Computed values

| formula | symmetry | method | result |
|---|---|---|---|
| AgTeO4 | C2/c | r²SCAN | average Bader charge of Ag 1.12 e; average Bader charge of Te 3.35 e; average Bader charge of O -1.12 e |
| Pd7Pt5 | C2/m | r²SCAN | average Bader charge of Pd 0.09 e; average Bader charge of Pt -0.13 e |
| CoNi12Ge3 | P4/mmm | r²SCAN | average Bader charge of Co 0.27 e; average Bader charge of Ni -0.07 e; average Bader charge of Ge 0.21 e |
| AuMg3Sr | P21/m | r²SCAN | average Bader charge of Sr 1.29 e; average Bader charge of Mg 0.53 e; average Bader charge of Au -2.89 e |
| Bi3Cs6Ga | P21/m | r²SCAN+rVV10 | average Bader charge of Cs 0.65 e; average Bader charge of Ga 0.08 e; average Bader charge of Bi -1.33 e |
| Ac2CsNaO4 | Cmcm | r²SCAN | average Bader charge of Cs 0.79 e; average Bader charge of Na 0.83 e; average Bader charge of Ac 2.17 e; average Bader charge of O -1.49 e |
| AlHf3In2PdPt2 | Amm2 | r²SCAN | average Bader charge of Hf 1.74 e; average Bader charge of Pd -1.99 e; average Bader charge of Pt -2.44 e; average Bader charge of In -0.01 e; average Bader charge of Al 1.65 e |
| CrSeI | Cmcm | r²SCAN+rVV10 | average Bader charge of Cr 1.25 e; average Bader charge of Se -0.81 e; average Bader charge of I -0.44 e |
| AuORb3 | P63/mmc | r²SCAN+rVV10 | average Bader charge of Rb 0.75 e; average Bader charge of Au -0.84 e; average Bader charge of O -1.42 e |
| Co3O8Sn | P63mc | r²SCAN+U | average Bader charge of Co 1.68 e; average Bader charge of Sn 2.59 e; average Bader charge of O -0.95 e |
| AgIO6Rh | P-31c | r²SCAN | average Bader charge of Ag 0.98 e; average Bader charge of Rh 1.59 e; average Bader charge of I 3.39 e; average Bader charge of O -0.99 e |
| GeHf2Nb | P4/mmm | r²SCAN | average Bader charge of Hf 0.93 e; average Bader charge of Nb -0.41 e; average Bader charge of Ge -1.44 e |
| FeO6Sr2Zr | P4/mmm | r²SCAN+U | average Bader charge of Sr 1.64 e; average Bader charge of Fe 1.96 e; average Bader charge of Zr 2.65 e; average Bader charge of O -1.31 e |
| GaIr2Nb2Sb | I-42d | r²SCAN | average Bader charge of Nb 1.44 e; average Bader charge of Ir -1.67 e; average Bader charge of Ga 0.32 e; average Bader charge of Sb 0.14 e |
| Ce3Na4NpS8 | R-3m | r²SCAN | average Bader charge of Na 0.87 e; average Bader charge of Ce 1.87 e; average Bader charge of Np 1.90 e; average Bader charge of S -1.37 e |
| Ti2ReZn | P4/mmm | r²SCAN | average Bader charge of Ti 1.31 e; average Bader charge of Re -1.68 e; average Bader charge of Zn -0.94 e |